Simulation summary

r2SCAN run on TiV2Si6 in C222, neutral Si vacancy (next to 5 Si, 3 Ti and 2 V), 36-atom cell, from the pure elements finished: energy of formation = 2.58 eV
HSE06 run on HfZr2TaSe8 in P2/m, monoclinic, neutral hafnium antisite on the zirconium site (HfZr) (site 2 of 2), 24-atom cell, from the pure elements (remark: doubtful: it includes the strain energy of another functional's geometry) finished: energy of formation = 0.05 eV
r2SCAN run on Ti3CoPd2 in P4/mmm, tetragonal, neutral missing cobalt atom (VCo), 24-atom cell, from the pure elements (remark: doubtful: it relaxed to a cell whose proportions differ from the given one's by over 8%) finished: energy of formation = 1.79 eV
r2SCAN+SOC run on Ba2ZnGa4Ge3 in P-4m2, tetragonal, neutral zinc antisite on the gallium site (ZnGa) (site 3 of 3), 30-atom cell, from the pure elements (remark: doubtful: it includes the strain energy of another functional's geometry) finished: energy of formation = 0.14 eV
PBEsol run on IrAl2O6 in P4_2/mnm, tetragonal, neutral aluminum antisite on the iridium site (AlIr), 36-atom cell, from the pure elements finished: energy of formation = -2.95 eV
r2SCAN run on La3NPBi in P21/m, neutral La vacancy (5-fold site), 24-atom cell, from the pure elements finished: energy of formation = 5.35 eV
r2SCAN+SOC run on Ru3PtGa4 in R-3m, rhombohedral, neutral missing platinum atom (VPt), 32-atom cell, from the pure elements (remark: doubtful: it includes the strain energy of another functional's geometry) finished: energy of formation = 2.03 eV
r2SCAN+rVV10 run on ZrV4Ru5 in P4/mmm, tetragonal, neutral missing zirconium atom (Va_Zr), 40-atom cell, from the pure elements finished: energy of formation = 3.29 eV